Relaxed structures from a DFT study of an O vacancy near the interface of HfO2/SiO2 on Si(110)

They can include metastable forms and reference structures, such as a clean host or a free molecule. Learned potentials proposed many of the starting structures, and made any amorphous part.

A periodic cell (H4Hf34O129Si122, charge +1, net moment 1 μB), relaxed in r2SCAN:
289
Lattice="10.8885 0 0 0 11.549 0 -0.6497 0.8591 35.8661" pbc="T T T"
Si 2.394 5.842 0.153
Si 2.544 9.855 0.233
Si 6.754 3.949 0.337
Si 8.018 5.985 0.261
Si 1.173 7.902 0.307
Si 6.701 7.959 0.251
Si 7.895 10.022 0.322
Si 2.578 2.124 0.449
Si 1.223 0.214 0.547
Si 6.487 0.366 0.508
Si 8.097 2.034 0.504
Si 1.096 3.931 0.52
Si 3.917 5.949 2.076
Si 5.3 7.89 2.178
Si 3.879 9.788 2.216
Si 5.35 4.053 2.266
Si 9.331 5.966 2.264
Si 10.723 7.899 2.278
Si 9.321 9.837 2.259
Si 5.176 0.19 2.393
Si 10.762 0.152 2.443
Si 9.43 2.084 2.409
Si 3.923 2.168 2.362
Si 10.694 4.038 2.436
Si 2.59 5.967 4.117
Si 6.632 0.171 4.239
Si 6.653 4.057 4.223
Si 8.005 5.976 4.204
Si 1.183 7.875 4.209
Si 6.609 7.878 4.159
Si 2.565 9.774 4.195
Si 7.99 9.789 4.206
Si 1.24 0.17 4.301
Si 2.542 2.137 4.261
Si 7.983 2.1 4.254
Si 1.203 4.073 4.302
Si 5.285 4.041 6.138
Si 3.907 5.962 6.107
Si 9.355 5.972 6.137
Si 5.279 7.868 6.104
Si 3.928 9.799 6.131
Si 9.352 9.792 6.146
Si 5.281 0.177 6.155
Si 10.718 0.17 6.16
Si 3.928 2.119 6.158
Si 9.361 2.113 6.18
Si 10.722 4.046 6.22
Si 10.74 7.873 6.154
Si 7.992 5.959 8.049
Si 6.603 7.869 8.042
Si 1.214 11.726 8.038
Si 2.569 2.108 8.078
Si 8.001 2.106 8.114
Si 1.202 4.036 8.148
Si 6.633 4.035 8.067
Si 2.579 5.942 8.094
Si 1.226 7.887 8.071
Si 2.584 9.801 8.077
Si 7.978 9.779 8.076
Si 6.63 11.731 8.082
Si 9.415 5.983 9.916
Si 10.688 11.696 9.882
Si 3.89 2.119 10.03
Si 9.394 2.108 10.034
Si 5.307 4.008 10.016
Si -0.121 7.887 9.993
Si 5.247 7.854 9.977
Si 3.908 9.806 10.049
Si 9.342 9.786 10.002
Si 5.271 11.728 10.001
Si -0.159 4.045 10.089
Si 3.903 5.91 10.077
Si 2.361 2.137 11.848
Si 6.853 4.027 11.812
Si 8.101 5.987 11.816
Si 6.684 7.853 11.818
Si 1.117 11.702 11.761
Si 1.255 7.826 11.913
Si 6.662 11.761 11.891
Si 8.106 2.047 12.007
Si 2.524 9.803 11.992
Si 8.024 9.797 11.974
Si 2.571 5.883 12.084
Si 1.023 4.048 12.153
Si 5.382 4.085 13.545
Si 5.133 0.4 13.639
Si 3.83 2.338 13.589
Si 5.373 7.897 13.741
Si -0.125 11.699 13.714
Si 9.28 5.985 13.827
Si -0.064 7.764 13.823
Si 4.098 9.864 13.777
Si 9.493 9.674 13.868
Si 3.993 5.923 14.006
Si 9.224 1.889 14.133
Si 10.449 3.979 14.176
O 1.251 11.853 14.665
H 5.796 0.71 14.91
H 8.277 6.186 14.91
O 6.376 8.304 14.969
O 3.274 2.849 15.098
O 5.701 3.915 15.21
O 0.85 7.79 15.22
O 8.768 9.307 15.308
O 8.233 1.462 15.396
O 3.877 9.67 15.403
O 0.273 4.255 15.662
Si 4.141 4.106 15.766
Si 7.279 9.214 15.953
O 6.848 10.777 16.084
Si 1.258 11.54 16.243
O 0.435 10.153 16.383
Si 7.612 0.568 16.629
Si 0.925 8.626 16.601
Si 3.453 9.915 16.926
O 2.709 11.358 16.918
O 0.5 1.164 16.986
Si -0.136 4.521 17.202
O 2.42 8.687 17.223
O 9.399 5.41 17.339
O 3.99 4.107 17.354
O 7.183 8.494 17.37
O 6.529 1.408 17.514
O 8.789 11.634 17.631
O -0.055 8.03 17.703
O 10.4 3.176 18.015
O 1.052 5.274 18.003
O 4.543 9.947 18.117
Si 0.476 1.946 18.381
O 7.046 5.903 18.633
Si 8.636 5.776 18.701
O 1.94 2.347 18.962
Si 6.514 1.815 19.097
O 8.978 7.347 19.171
Hf 6.848 7.952 19.213
O 7.311 3.181 19.318
Hf 3.658 3.752 19.305
Si 10.477 8.013 19.262
Hf 9.119 11.144 19.504
O -0.101 1.029 19.621
Si 1.242 5.549 19.617
O 4.995 2.089 19.7
O 4.767 7.921 19.664
Si 4.233 9.501 19.673
O 2.829 5.591 19.838
O 7.719 9.641 19.893
O 7.253 0.629 19.968
O 0.579 6.987 20.012
O 10.385 9.461 19.978
O 8.999 4.998 20.075
O 2.734 9.829 20.12
O 0.571 4.358 20.474
O 5.023 4.803 20.463
Hf 6.997 4.566 20.711
O 5.24 10.13 20.765
O 6.703 6.736 21.01
Hf 1.605 1.508 21.055
O 2.997 2.999 21.093
Hf 4.482 6.656 21.42
O 9.036 11.316 21.532
Hf 6.915 10.795 21.631
O 3.168 12.068 21.764
Hf 10.091 4.676 21.923
Hf 4.576 2.141 21.965
O 6.383 3.082 22.039
O 3.084 7.987 22.008
O 0.72 11.233 21.984
O 9.542 7.465 22.086
Hf 2.48 10.027 22.133
Hf 9.992 9.454 22.239
O 8.071 5.043 22.518
O 7.8 9.232 22.611
O 5.642 12.044 22.614
O 9.439 2.894 22.681
O 1.014 2.199 22.81
O 3.398 5.589 22.785
Hf 7.735 7.14 22.816
O 0.945 8.805 22.941
O 0.52 5.566 22.982
O 5.603 7.42 23.095
Hf 10.136 0.905 23.222
Hf 1.777 7 23.447
O 3.753 2.911 23.704
Hf 7.568 2.93 23.74
O 3.774 10.045 23.746
O 8.215 0.986 23.858
O 9.801 10.52 23.894
O 5.979 4.698 24.434
Hf 4.014 4.857 24.529
Hf 4.872 8.516 24.612
O 6.276 10.153 24.605
Hf 4.958 11.707 24.565
Hf 1.899 2.321 24.731
O 8.338 6.733 24.748
O 6.045 1.897 24.791
O 3.331 7.135 24.823
O 0.178 1.183 25
O 3.118 0.794 25.243
O 2.079 4.299 25.26
O 0.684 6.83 25.353
Hf 8.267 10.558 25.391
O 7.958 3.534 25.637
Hf 7.148 5.46 26.01
O 5.864 7.1 25.985
O 9.695 9.228 25.987
Hf 9.794 7.352 26.118
O 8.865 12.052 26.465
O 3.892 5.43 26.641
O 4.506 9.252 26.588
O 5.253 11.822 26.625
Hf 6.449 2.354 26.736
Hf 1.746 5.697 26.797
O 1.592 2.069 26.875
Hf -0.116 12.087 27.038
O 7.362 9.856 27.057
O 4.4 2.58 27.176
O 8.571 6.156 27.331
Hf 3.245 0.813 27.4
O 6.233 4.285 27.401
O 1.732 10.855 27.363
Hf 4.461 7.354 27.451
O 0.136 4.686 27.557
O 2.447 7.565 27.598
Hf 5.721 10.224 27.911
O -0.126 7.43 27.982
Hf 1.119 9.058 28.255
Hf 4.392 4.193 28.409
O 6.807 1.637 28.514
O -0.437 1.769 28.479
O 2.453 4.575 28.467
O -0.512 10.466 28.454
Hf 1.033 3.06 28.686
O 5.351 8.518 28.932
Hf 9.766 5.684 28.972
O 4.903 6.071 29.019
O 4.284 11.451 29.007
O 2.628 1.851 29.254
O 8.25 4.632 29.726
O 8.029 11.293 29.661
Si 9.5 10.641 29.816
Si 7.302 1.162 29.965
O 0.189 4.344 30.126
O 1.732 8.986 30.07
O 4.684 3.304 30.301
O 9.213 9.167 30.313
Hf 4.097 1.151 30.58
O 8.337 2.197 30.624
Hf 5.355 7.228 30.624
O 9.749 6.74 30.653
O 6.022 0.921 30.916
O -0.474 11.475 30.854
O 7.224 7.54 31.033
Si 8.168 3.748 31.068
Si 8.785 7.902 31.193
O 3.988 8.407 31.369
Si 2.394 8.492 31.479
O 0.424 2.308 31.632
Si 0.048 3.893 31.694
Si 5.189 4.053 31.699
O 4.823 5.6 31.704
O 6.785 3.903 31.883
O 1.797 7.038 31.883
Si -0.228 0.89 32.108
O 9.388 4.082 32.11
O 3.277 11.778 32.111
O 1.103 4.653 32.657
O 8.995 8.343 32.742
O 1.987 9.5 32.668
O 4.417 3.101 32.798
O 9.273 1.103 32.913
Si 2.269 11.023 33.122
O 0.843 11.776 33.109
Si 1.293 6.194 33.152
O -0.169 6.632 33.663
Si 9.581 7.682 34.067
Si 4.345 3.051 34.423
Si 8.952 1.143 34.483
O 2.28 6.403 34.453
O 2.748 10.944 34.689
O 8.129 2.483 34.906
O 2.801 3.058 34.91
O 5.104 4.399 34.944
O 8.424 6.879 34.87
H 5.136 8.786 34.936
O 8.17 11.321 34.888
O 5.024 1.683 34.991
O 10.242 8.834 35
O -0.527 1.251 35.231
H -0.511 4.609 35.258

A periodic cell (H4Hf34O129Si122, charge +2), relaxed in r2SCAN:
289
Lattice="10.8885 0 0 0 11.549 0 -0.6497 0.8591 35.8661" pbc="T T T"
Si 2.392 5.837 0.141
Si 6.691 7.959 0.243
Si 2.545 9.855 0.221
Si 6.747 3.95 0.333
Si 8.017 5.985 0.251
Si 1.167 7.905 0.299
Si 7.889 10.02 0.318
Si 2.574 2.124 0.44
Si 1.215 0.213 0.541
Si 6.477 0.369 0.504
Si 8.095 2.032 0.498
Si 1.084 3.931 0.512
Si 3.909 5.95 2.07
Si 5.296 7.888 2.172
Si 3.87 9.791 2.211
Si 5.349 4.052 2.265
Si 9.325 5.969 2.258
Si 10.723 7.897 2.275
Si 9.315 9.838 2.255
Si 10.762 0.148 2.442
Si 5.171 0.189 2.392
Si 9.425 2.086 2.406
Si 3.915 2.172 2.357
Si 10.694 4.036 2.435
Si 2.59 5.966 4.113
Si 6.625 0.175 4.238
Si 6.648 4.059 4.222
Si 8.003 5.974 4.201
Si 1.178 7.877 4.207
Si 6.603 7.883 4.153
Si 2.562 9.772 4.192
Si 7.987 9.789 4.202
Si 1.234 0.174 4.301
Si 2.541 2.135 4.258
Si 7.981 2.098 4.252
Si 1.2 4.076 4.301
Si 5.284 4.039 6.139
Si 3.904 5.964 6.104
Si 9.351 5.976 6.134
Si 5.277 7.865 6.101
Si 3.922 9.804 6.13
Si 9.347 9.795 6.143
Si 5.279 0.176 6.157
Si 10.714 0.169 6.16
Si 3.922 2.123 6.16
Si 9.356 2.117 6.181
Si 10.72 4.045 6.219
Si 10.736 7.873 6.152
Si 6.602 7.872 8.037
Si 1.207 11.732 8.039
Si 2.565 2.108 8.079
Si 8.001 2.104 8.117
Si 6.629 4.039 8.07
Si 2.577 5.943 8.094
Si 7.994 5.955 8.051
Si 1.22 7.891 8.068
Si 2.581 9.801 8.077
Si 7.978 9.778 8.075
Si 6.628 11.733 8.086
Si 1.196 4.042 8.152
Si 9.411 5.99 9.923
Si 10.685 11.691 9.884
Si 3.887 2.121 10.032
Si 9.388 2.114 10.044
Si 5.303 4.009 10.019
Si -0.118 7.886 9.996
Si 5.248 7.854 9.974
Si 9.335 9.787 10.005
Si 5.27 11.727 10.005
Si -0.156 4.043 10.1
Si 3.898 5.918 10.076
Si 3.903 9.81 10.051
Si 2.356 2.13 11.842
Si 6.847 4.037 11.812
Si 8.102 5.99 11.825
Si 6.68 7.862 11.815
Si 1.11 11.7 11.764
Si 1.252 7.828 11.918
Si 6.658 11.766 11.9
Si 8.102 2.048 12.016
Si 2.53 9.797 11.999
Si 8.03 9.796 11.984
Si 2.576 5.879 12.092
Si 1.021 4.052 12.165
Si 5.379 4.077 13.549
Si 3.818 2.341 13.588
Si 5.134 0.402 13.651
Si 5.379 7.887 13.745
Si -0.123 11.706 13.721
Si 9.277 5.985 13.836
Si -0.058 7.756 13.835
Si 4.101 9.867 13.794
Si 9.498 9.676 13.884
Si 3.986 5.928 14.017
Si 9.213 1.893 14.143
Si 10.451 3.977 14.188
O 1.251 11.885 14.66
H 5.764 0.752 14.929
H 8.274 6.175 14.919
O 6.395 8.299 14.951
O 3.269 2.848 15.094
O 5.698 3.91 15.206
O 0.862 7.774 15.222
O 8.776 9.296 15.315
O 8.224 1.464 15.395
O 3.902 9.647 15.411
O 0.277 4.262 15.661
Si 4.142 4.093 15.778
Si 7.281 9.212 15.957
O 6.85 10.779 16.05
Si 1.268 11.543 16.237
O 0.456 10.148 16.338
Si 7.608 0.561 16.634
Si 0.933 8.623 16.601
Si 3.463 9.911 16.935
O 2.726 11.358 16.89
O 0.503 1.149 16.994
Si -0.135 4.524 17.208
O 2.425 8.687 17.222
O 9.397 5.408 17.333
O 3.987 4.107 17.355
O 7.169 8.497 17.369
O 6.523 1.398 17.513
O 8.789 11.619 17.62
O -0.06 8.047 17.698
O 10.404 3.17 18.003
O 1.053 5.282 17.998
O 4.547 9.953 18.123
Si 0.478 1.942 18.387
O 7.045 5.907 18.622
Si 8.634 5.777 18.697
O 1.942 2.342 18.962
Si 6.51 1.813 19.1
O 8.979 7.348 19.162
Hf 6.846 7.95 19.224
O 7.306 3.181 19.308
Hf 3.659 3.751 19.323
Si 10.474 8.017 19.261
Hf 9.115 11.143 19.508
O -0.105 1.029 19.623
Si 1.245 5.554 19.615
O 4.993 2.086 19.7
O 4.767 7.922 19.664
Si 4.236 9.502 19.683
O 2.831 5.592 19.834
O 7.72 9.64 19.89
O 7.252 0.628 19.966
O 0.584 6.995 20.002
O 10.385 9.465 19.975
O 8.998 4.996 20.068
O 2.737 9.834 20.122
O 0.57 4.363 20.465
O 5.025 4.804 20.466
Hf 6.999 4.562 20.71
O 5.247 10.126 20.772
O 6.708 6.735 21.005
Hf 1.606 1.501 21.062
O 2.998 2.998 21.096
Hf 4.485 6.658 21.428
O 9.037 11.315 21.532
Hf 6.919 10.795 21.641
O 3.172 12.067 21.771
Hf 10.093 4.675 21.921
Hf 4.578 2.141 21.976
O 6.387 3.079 22.035
O 3.087 7.988 22.008
O 0.722 11.232 21.984
O 9.547 7.463 22.079
Hf 2.484 10.026 22.141
Hf 9.997 9.453 22.239
O 8.074 5.042 22.514
O 7.804 9.229 22.607
O 5.645 12.044 22.617
O 9.442 2.893 22.679
O 1.017 2.198 22.811
O 3.4 5.589 22.785
Hf 7.742 7.138 22.816
O 0.948 8.804 22.943
O 0.523 5.564 22.979
O 5.609 7.42 23.093
Hf 10.139 0.905 23.227
Hf 1.779 6.998 23.45
O 3.755 2.913 23.706
Hf 7.571 2.929 23.739
O 3.779 10.043 23.75
O 8.217 0.986 23.858
O 9.801 10.518 23.893
O 5.984 4.7 24.431
Hf 4.018 4.861 24.533
Hf 4.879 8.514 24.614
O 6.284 10.151 24.602
Hf 4.964 11.705 24.57
Hf 1.903 2.322 24.734
O 8.345 6.739 24.746
O 6.047 1.899 24.789
O 3.337 7.133 24.822
O 0.181 1.182 25.002
O 3.123 0.794 25.244
O 2.083 4.301 25.263
O 0.688 6.831 25.352
Hf 8.273 10.556 25.395
O 7.963 3.534 25.634
Hf 7.155 5.46 26.008
O 5.868 7.099 25.985
O 9.711 9.235 25.993
Hf 9.799 7.357 26.118
O 8.865 12.053 26.469
O 3.895 5.432 26.643
O 4.514 9.251 26.59
O 5.264 11.821 26.627
Hf 6.455 2.356 26.735
Hf 1.748 5.7 26.8
O 1.595 2.067 26.874
Hf -0.113 12.085 27.039
O 7.368 9.845 27.057
O 4.403 2.58 27.172
O 8.577 6.159 27.33
Hf 3.251 0.812 27.398
O 6.235 4.288 27.395
O 1.736 10.855 27.364
Hf 4.468 7.353 27.453
O 0.138 4.684 27.558
O 2.454 7.567 27.599
Hf 5.73 10.221 27.912
O -0.116 7.425 27.98
Hf 1.125 9.058 28.253
Hf 4.395 4.192 28.404
O 6.803 1.656 28.521
O -0.43 1.763 28.485
O 2.456 4.577 28.468
O -0.509 10.462 28.456
Hf 1.037 3.059 28.68
O 5.358 8.517 28.937
Hf 9.771 5.684 28.967
O 4.907 6.069 29.023
O 4.29 11.448 29.007
O 2.634 1.852 29.252
O 8.029 11.304 29.649
O 8.253 4.636 29.728
Si 9.493 10.638 29.809
Si 7.303 1.17 29.965
O 0.191 4.339 30.128
O 1.732 8.991 30.072
O 4.687 3.302 30.299
O 9.183 9.166 30.3
Hf 4.102 1.149 30.572
O 8.34 2.199 30.631
Hf 5.356 7.226 30.625
O 9.758 6.742 30.651
O 6.025 0.923 30.92
O -0.48 11.46 30.86
Si 8.169 3.752 31.068
O 7.224 7.52 31.052
Si 8.783 7.897 31.185
O 3.989 8.405 31.376
Si 2.395 8.494 31.477
O 0.423 2.303 31.64
Si 0.047 3.889 31.691
Si 5.191 4.056 31.692
O 4.817 5.6 31.709
O 6.786 3.908 31.886
O 1.793 7.041 31.884
Si -0.23 0.883 32.104
O 9.389 4.083 32.115
O 3.273 11.785 32.111
O 1.099 4.649 32.662
O 9.008 8.348 32.733
O 1.989 9.498 32.674
O 4.419 3.103 32.797
O 9.27 1.099 32.911
Si 1.293 6.191 33.145
Si 2.266 11.025 33.113
O 0.836 11.771 33.116
O -0.16 6.633 33.684
Si 9.582 7.684 34.057
Si 4.34 3.051 34.412
Si 8.944 1.142 34.473
O 2.284 6.397 34.452
O 2.748 10.95 34.688
O 8.123 2.484 34.904
O 2.797 3.06 34.908
O 8.419 6.885 34.863
H 5.124 8.784 34.931
O 8.155 11.324 34.885
O 5.014 1.683 34.994
O 5.095 4.396 34.951
O 10.229 8.836 35.006
O -0.544 1.245 35.241
H -0.529 4.597 35.259

A periodic cell (H4Hf34O129Si122, charge +2), relaxed in HSE06:
289
Lattice="10.8885 0 0 0 11.549 0 -0.6497 0.8591 35.8661" pbc="T T T"
Si 2.416 5.837 0.182
Si 8.038 5.984 0.302
Si 1.195 7.892 0.329
Si 6.735 7.96 0.276
Si 2.56 9.846 0.256
Si 7.924 10.025 0.345
Si 6.786 3.946 0.374
Si 6.52 0.367 0.527
Si 8.128 2.035 0.539
Si 2.605 2.122 0.497
Si 1.256 0.209 0.58
Si 1.129 3.926 0.559
Si 3.951 5.944 2.087
Si 5.327 7.889 2.192
Si 3.91 9.779 2.228
Si 5.372 4.049 2.295
Si 9.361 5.962 2.293
Si 10.744 7.899 2.295
Si 9.357 9.837 2.274
Si 5.196 0.188 2.397
Si 9.467 2.082 2.436
Si 3.953 2.162 2.408
Si 10.792 0.153 2.473
Si 10.72 4.04 2.467
Si 2.619 5.968 4.112
Si 6.666 0.166 4.222
Si 6.685 4.05 4.243
Si 8.029 5.974 4.225
Si 1.216 7.87 4.213
Si 6.645 7.876 4.165
Si 2.593 9.771 4.205
Si 8.018 9.79 4.208
Si 1.279 0.166 4.322
Si 2.57 2.138 4.305
Si 8.007 2.099 4.263
Si 1.239 4.07 4.32
Si 5.309 0.175 6.121
Si 3.957 5.957 6.08
Si 9.386 5.961 6.149
Si 5.314 7.873 6.101
Si 10.758 7.87 6.145
Si 3.96 9.792 6.132
Si 9.39 9.792 6.135
Si 10.748 0.175 6.171
Si 3.967 2.111 6.197
Si 9.396 2.111 6.174
Si 5.316 4.037 6.155
Si 10.751 4.045 6.226
Si 2.6 5.941 8.027
Si 1.253 7.868 8.045
Si 6.664 7.867 8.022
Si 1.244 11.734 8.048
Si 6.674 11.729 8.016
Si 2.607 2.105 8.13
Si 8.036 2.112 8.101
Si 1.245 4.023 8.142
Si 6.667 4.025 8.086
Si 8.028 5.947 8.064
Si 2.592 9.8 8.064
Si 8.027 9.787 8.062
Si 9.445 5.938 9.938
Si 5.275 7.874 9.924
Si -0.154 11.731 9.904
Si 5.291 11.724 9.897
Si 9.422 2.138 10.022
Si 5.307 4 10.023
Si 3.957 5.917 9.965
Si -0.083 7.849 9.967
Si 3.929 9.806 10.016
Si 9.447 9.772 9.951
Si 3.919 2.102 10.109
Si -0.084 4.036 10.096
Si 6.773 7.87 11.708
Si 6.801 11.7 11.652
Si 8.081 5.95 11.818
Si 1.167 11.728 11.791
Si 6.731 4.046 11.906
Si 1.273 7.831 11.899
Si 8.146 9.786 11.9
Si 8.07 2.085 11.957
Si 2.608 5.888 11.954
Si 2.53 9.807 11.952
Si 2.483 2.111 12.053
Si 1.106 4.009 12.179
Si 5.35 11.775 13.394
Si 4.334 6.021 13.539
Si 5.479 8.054 13.634
Si 4.084 9.875 13.716
Si -0.118 11.744 13.711
Si 4.06 2.072 13.802
Si 9.271 5.992 13.807
Si -0.077 7.764 13.795
Si 5.385 3.974 13.868
Si 9.528 9.716 13.862
Si 9.2 1.922 14.046
Si 10.449 4 14.134
H 6.191 11.888 14.58
O 1.209 0.426 14.715
H 8.295 6.192 14.915
O 6.402 8.411 14.922
O 0.84 7.709 15.188
O 8.168 1.522 15.317
O 8.73 9.486 15.29
O 6.005 3.67 15.399
O 3.893 9.769 15.353
O 4.035 1.974 15.504
O 0.248 4.217 15.639
Si 7.271 9.289 15.962
O 6.798 10.84 16.237
O 0.45 10.105 16.251
Si 1.227 11.521 16.256
Si 5.128 2.756 16.433
Si 0.924 8.586 16.535
Si 7.557 0.682 16.558
Si 3.435 9.897 16.883
O 2.658 11.314 16.953
O 0.433 1.043 17.099
O 2.429 8.638 17.121
Si -0.163 4.505 17.172
O 6.265 1.664 17.294
O 9.363 5.377 17.319
O 7.179 8.492 17.331
O 4.429 3.553 17.599
O -0.082 8.07 17.653
O 8.637 11.971 17.689
O 1.02 5.285 17.948
O 10.399 3.161 17.989
O 4.499 9.907 18.096
Si 0.43 1.927 18.428
O 7.017 5.908 18.603
Si 8.605 5.765 18.676
O 1.892 2.325 19.008
Si 6.382 1.856 19.144
O 8.957 7.336 19.132
Hf 6.813 7.945 19.18
Si 10.438 8.041 19.207
O 7.199 3.196 19.251
Hf 3.578 3.73 19.411
Hf 9.044 11.185 19.484
Si 1.209 5.591 19.556
O -0.171 1.054 19.678
O 2.798 5.6 19.747
O 4.739 7.903 19.653
Si 4.181 9.473 19.657
O 7.12 0.603 19.838
O 4.912 2.018 19.8
O 7.67 9.661 19.816
O 0.568 7.038 19.942
O 10.316 9.489 19.915
O 8.944 4.967 20.042
O 2.697 9.816 20.128
O 0.539 4.425 20.433
O 4.968 4.798 20.523
Hf 6.952 4.581 20.708
O 5.192 10.105 20.741
O 6.681 6.732 20.986
Hf 1.573 1.452 21.1
O 2.968 2.958 21.153
Hf 4.471 6.673 21.458
O 8.938 11.349 21.472
Hf 6.856 10.759 21.599
O 3.137 12.04 21.831
Hf 10.067 4.678 21.904
Hf 4.556 2.12 22.049
O 6.372 3.064 22.02
O 3.068 7.99 22.02
O 0.671 11.209 21.974
O 9.525 7.481 22.072
Hf 9.97 9.465 22.202
Hf 2.467 10.004 22.159
O 8.046 5.053 22.483
O 7.751 9.215 22.524
O 5.632 12.012 22.628
O 9.425 2.91 22.684
O 0.989 2.171 22.833
O 3.365 5.597 22.791
Hf 7.723 7.139 22.806
O 0.915 8.8 22.93
O 0.486 5.567 22.966
O 5.596 7.413 23.094
Hf 10.108 0.916 23.27
Hf 1.746 6.988 23.459
O 3.721 2.926 23.738
Hf 7.543 2.934 23.748
O 3.768 10.022 23.771
O 9.718 10.511 23.845
O 8.214 1.029 23.897
O 5.955 4.702 24.435
Hf 3.988 4.885 24.557
Hf 4.872 8.497 24.643
O 6.284 10.121 24.616
Hf 4.961 11.673 24.603
O 8.318 6.745 24.736
O 6.011 1.892 24.781
Hf 1.895 2.313 24.77
O 3.324 7.119 24.815
O 0.181 1.155 25.017
O 3.127 0.79 25.266
O 2.067 4.298 25.282
O 0.678 6.808 25.347
Hf 8.265 10.526 25.446
O 7.926 3.535 25.637
Hf 7.133 5.456 26.016
O 5.839 7.088 25.996
O 9.711 9.218 25.976
Hf 9.793 7.338 26.113
O 8.889 12.018 26.483
O 4.507 9.243 26.603
O 5.273 11.816 26.644
Hf 6.417 2.356 26.742
O 3.87 5.432 26.664
Hf 1.727 5.691 26.835
O 1.587 2.053 26.895
O 7.354 9.822 27.086
Hf -0.104 12.07 27.072
O 4.392 2.573 27.208
O 8.575 6.145 27.313
Hf 3.243 0.808 27.429
O 6.205 4.291 27.395
O 1.728 10.844 27.39
Hf 4.448 7.345 27.482
O 0.13 4.668 27.584
O 2.442 7.559 27.61
Hf 5.715 10.208 27.942
O -0.113 7.404 27.958
Hf 1.111 9.048 28.284
Hf 4.386 4.192 28.443
O 6.829 1.68 28.515
O -0.427 1.757 28.499
O 2.447 4.56 28.482
O -0.508 10.449 28.493
Hf 1.025 3.053 28.725
Hf 9.752 5.678 28.986
O 4.889 6.069 29.044
O 5.337 8.509 28.951
O 4.287 11.443 29.014
O 2.632 1.837 29.266
O 8.041 11.319 29.64
O 8.244 4.63 29.74
Si 9.497 10.655 29.85
Si 7.312 1.18 29.961
O 0.183 4.36 30.141
O 1.731 8.957 30.086
O 4.669 3.302 30.335
O 9.178 9.202 30.373
Hf 4.104 1.144 30.6
O 8.334 2.204 30.647
O 9.721 6.772 30.627
Hf 5.347 7.224 30.661
O 6.028 0.916 30.894
O -0.478 11.493 30.878
Si 8.166 3.753 31.086
O 7.208 7.557 31.065
Si 8.767 7.914 31.224
O 3.981 8.404 31.39
Si 2.389 8.489 31.507
O 0.421 2.324 31.622
Si 0.046 3.907 31.71
Si 5.186 4.052 31.733
O 4.822 5.597 31.723
O 6.783 3.912 31.891
O 1.794 7.043 31.924
Si -0.216 0.907 32.129
O 9.387 4.097 32.118
O 3.306 11.773 32.132
O 1.107 4.655 32.668
O 1.983 9.519 32.669
O 4.43 3.112 32.84
O 8.999 8.312 32.774
O 9.301 1.123 32.95
Si 2.285 11.03 33.14
O 0.877 11.808 33.106
Si 1.299 6.188 33.188
O -0.163 6.61 33.697
Si 9.593 7.664 34.102
Si 8.986 1.144 34.522
Si 4.378 3.057 34.466
O 2.289 6.393 34.48
O 2.749 10.932 34.704
O 8.439 6.871 34.91
O 8.196 11.325 34.912
O 5.066 1.688 35.01
O 8.175 2.485 34.953
O 2.843 3.061 34.971
O 5.14 4.401 34.98
O -0.621 8.816 35.021
H 5.178 8.788 34.956
O -0.492 1.231 35.263
H -0.477 4.606 35.299
